r²SCAN+U run on potassium barium hexanitrocuprate(II) (Fmmm) finished: Cu magnetic moment = 0.57 μB
r²SCAN run on MgAg4Sb2 (R-3m) finished: formation energy = -0.04 eV/atom
r²SCAN+U+rVV10 run on Ag5CuCl8 (I-4) finished: PDOS(EF) of silver 4d orbitals per eV per atom of Ag = 0.60, PDOS(EF) of copper 3d orbitals per eV per atom of Cu = 0.32, PDOS(EF) of chlorine 3p orbitals per eV per atom of Cl = 0.46
r²SCAN run on NaEuGeO4 (Pnma) finished: Eu magnetic moment = 5.93 μB
r²SCAN run on La8Co3 (R-3) finished: C11 = 29.0 GPa, C12 = 20.4 GPa, C13 = 25.1 GPa, C33 = 44.1 GPa, C44 = 10.2 GPa, C14 = 0.7 GPa
r²SCAN run on La3In2Ga4 (C2/m) finished: unscreened plasma energy of the conduction electrons = 3.16 eV, smallest eigenvalue of the unscreened plasma frequency tensor = 2.67 eV, lowest bulk plasmon energy = 12.45 eV, solar absorptance αs (opaque) = 50 %, daylight transmission at 10 nm thickness = 28 %, energy width ΔE of the hyperbolic window = 0.00 eV
r²SCAN+U run on BaCrF5 (P212121) finished: CBM effective mass = 35.00 m_0
r²SCAN run on Co2Ni9Zn (P4/mmm) finished: resistivity–mean free path product along the worst axis = 11.1 ×10⁻¹⁶ Ω m², spin polarisation of the current = 59 %
r²SCAN shifted to the HSE06 gap run on PtRhF6 (P-1) finished: calculated E_onset − Eg = 0.18 eV, direct absorption edge (α = 10 μm⁻¹) = 3.07 eV, absorption coefficient at 589 nm from direct transitions = 0.00 per μm, theoretical maximum power conversion efficiency of a 0.5 μm thick solar cell from direct absorption = 13.6 %
r²SCAN run on Ca3GeN (Pm-3m) finished: wavelength of the dip in reflectivity = 620 nm, reflectivity at the dip wavelength = 10 %
r²SCAN run on Sc6As5S (C2/m) finished: Vzz(S) = 0.05 ×10²¹ V/m², η of the EFG at S = 0.82, absolute value of the nuclear quadrupole coupling constant of sulfur = 0.088 MHz, highest NQR transition frequency for S = 0.049 MHz
r²SCAN+rVV10 run on samarium tritelluride (Cmcm) finished: ωp = 5.94 eV, √⟨v_F²⟩ = 14.6 ×10⁵ m/s, ρλ = 21.0 ×10⁻¹⁶ Ω m², lowest free-carrier plasma energy = 0.58 eV, highest plasma frequency ωp in any direction = 7.36 eV, resistivity–mean free path product along the best axis = 13.7 ×10⁻¹⁶ Ω m²
r²SCAN run on Ag3In2Sn2 (C2/m) finished: Vzz(In) = -8.93 ×10²¹ V/m², η of the EFG at In = 0.33, absolute value of the nuclear quadrupole coupling constant of indium = 167 MHz, highest NQR transition frequency for In = 27.5 MHz, Vzz(Sn) = 7.39 ×10²¹ V/m², η of the EFG at Sn = 0.24
r²SCAN run on CaSc2Cu4Si4 (Immm) finished: shortest Si–Si distance = 2.32 angstrom, shortest Cu–Si bond length = 2.44 angstrom, shortest Sc–Si bond length = 2.81 angstrom, shortest Ca–Si bond length = 2.91 angstrom
r²SCAN+rVV10 run on C15H22O3 (P1) finished: shortest H–O bond length = 0.98 angstrom, shortest C–H bond length = 1.09 angstrom, shortest C–O bond length = 1.37 angstrom, shortest C–C distance = 1.39 angstrom
r²SCAN run on Ba3Ca2Mg3 (Immm) finished: slope of ln(magnetic moment) vs. ln(volume) = 2.94, K = 15.9 GPa
r²SCAN run on TiRh4Zn2In (P4/mmm) finished: ωp = 3.64 eV, √⟨v_F²⟩ = 5.72 ×10⁵ m/s, ρλ = 23.7 ×10⁻¹⁶ Ω m², lowest free-carrier plasma energy = 3.55 eV, highest plasma frequency ωp in any direction = 3.82 eV, resistivity–mean free path product along the best axis = 22.4 ×10⁻¹⁶ Ω m²
r²SCAN with spin–orbit coupling run on 4H-tin diselenide finished: valence-band spin splitting = 1 meV, spin-orbit-induced spin splitting in the conduction band = 0.00 meV, k-linear conduction-band spin-splitting coefficient = 0.16 eV Å
r²SCAN run on BaSrAu (Pbca) finished: PDOS(EF) of barium 5d orbitals per eV per atom of Ba = 1.18, PDOS(EF) of strontium 4d orbitals per eV per atom of Sr = 0.79, PDOS(EF) of gold 5d orbitals per eV per atom of Au = 0.041
r²SCAN run on Li2BaSiO4 (P63cm) finished: C11 = 138 GPa, C12 = 58.6 GPa, C13 = 57.1 GPa, C33 = 116 GPa, C44 = 48.1 GPa
r²SCAN+rVV10 run on Sr3CeS7 (Imm2) finished: Ce 5d orbital occupancy per atom = 2.2, Ce 4f orbital occupancy per atom = 1.0, VBM-referenced center of mass of the occupied Ce 4f partial DOS = -0.92 eV, S 3p orbital occupancy per atom = 4.8, VBM-referenced center of mass of the occupied S 3p partial DOS = -2.10 eV
r²SCAN run on SmMn2Ge2 (I4/mmm) finished: C11 = 158 GPa, C12 = 45.7 GPa, C13 = 50.0 GPa, C33 = 151 GPa, C44 = 56.1 GPa, C66 = 53.9 GPa
r²SCAN run on Tl4PbCdO8 (R3m) finished: intensity reflection coefficient at 450 nm = 18 %, intensity reflection coefficient at 550 nm = 10 %, intensity reflection coefficient at 633 nm = 6 %, intensity reflection coefficient at 650 nm = 6 %
r²SCAN run on NaZnBe2F8 (C2/m) finished: magnetic moment = 0.08 μ_B/atom